DFT results

Si(100)-(2×1), with one NH2 and one H on each dimer, and every NH2 on the same side of the row, recoil ejection of Si(NH2) from the surface, center-of-mass impulse on Si(NH2) along the outward normal, with its Si atom 2.25 Å below the highest atom and 3 Si-Si bonds to the substrate, cell area 1.18 nm², T = 0 K
functional: HSE06 on r2SCAN geometries
remark: the same calculation in r2SCAN missed its lab check on differences between elements' cohesive energies
frozen-atom removal energy (to take neutral Si(NH2) far away with every atom frozen): 6.28 eV